Simulation summary

Formula & Symmetry & Functional & Excess enthalpy over a mechanical mixture of R3m GeTe and R3m SnTe [meV/atom] \\
\hline
ordered Sn$_{0.5}$Ge$_{0.5}$Te & #6 & PET-OMAD-S (machine-learned potential) & 22.43 \\